formula & system & method & remark & result \\
\hline
InGaZnO4 (amorphous, bare surface) & O atom (in HO2; bonded to O, and to Zn of the surface; accepting an H bond from O) of reacted H2O2 (split into HO2 (on Zn) and H (on O)), θ = 0.86 nm⁻² & HSE06 ΔSCF on r2SCAN+rVV10 geometries & its lab check passed, but had no case like this; one small patch, and a learned potential made the glass; other products may be lower; less sure, as electrons probably drifted into a level that the hole pulls down & O 1s XPS binding energy referred to the vacuum level of the surface before adsorption and calibrated to a single measured peak 538.34 eV; oxygen 1s core-electron binding energy shift (ΔCEBE) from the same level in the substrate 2.30 eV \\
bare, unpassivated (0001) surface of the α polymorph of Al2O3 & surface O atom (bonded to 3 Al, and to Zr of the adsorbate; 0.1 Å below the adsorbate-free surface's top heavy atom; O-Al 1.79 to 2.00 Å, O-adsorbate Zr 2.31 Å) beside intact adsorbed ZrCl4, θ = 0.73 nm⁻² & r2SCAN ΔSCF on r2SCAN+rVV10 geometries & its lab check passed, but had no case like this & O 1s XPS binding energy referred to the vacuum level of the surface before adsorption and calibrated to a single measured peak 536.13 eV; oxygen 1s core-electron binding energy shift (ΔCEBE) from the same level in the substrate 0.79 eV; initial-state contribution to the O 1s core-level shift relative to the substrate peak 0.87 eV; final-state contribution to the O 1s core-level shift relative to the substrate peak -0.08 eV \\
hydroxylated m-HfO2(-111) slab with 2.3 singly coordinated and 2.3 bridge-bonded OH groups per nm² of surface & surface O atom (bonded to 3 Hf, and to Hf of the adsorbate; 1.2 Å below the adsorbate-free surface's top heavy atom) beside the adsorbed product of the step O-H* + Hf(MeCp)2Me(OMe) → O-Hf(MeCp)Me(OMe)* + MeCpH, θ = 0.76 nm⁻² & r2SCAN ΔSCF on r2SCAN+rVV10 geometries & its lab check passed, but had no case like this; the product may have lower forms & O 1s XPS binding energy referred to the vacuum level of the surface before adsorption and calibrated to a single measured peak 535.18 eV; oxygen 1s core-electron binding energy shift (ΔCEBE) from the same level in the substrate -0.02 eV; initial-state contribution to the O 1s core-level shift relative to the substrate peak -0.05 eV; final-state contribution to the O 1s core-level shift relative to the substrate peak 0.03 eV \\
α-cristobalite SiO2(101) with 4.9 Q³ silanols/nm² & surface O atom (bonded to Si, and to Hf of the adsorbate; 0.3 Å below the adsorbate-free surface's top heavy atom) beside the adsorbed product of the step O-HfI3* + H2S → O-HfI2(SH)* + HI (earlier: HfI4 binds at O-H and loses I as HI), θ = 0.61 nm⁻² & r2SCAN ΔSCF on r2SCAN+rVV10 geometries & its lab check passed, but had no case like this; the product may have lower forms & O 1s XPS binding energy referred to the vacuum level of the surface before adsorption and calibrated to a single measured peak 537.09 eV; oxygen 1s core-electron binding energy shift (ΔCEBE) from the same level in the substrate -0.88 eV; initial-state contribution to the O 1s core-level shift relative to the substrate peak -0.05 eV; final-state contribution to the O 1s core-level shift relative to the substrate peak -0.83 eV \\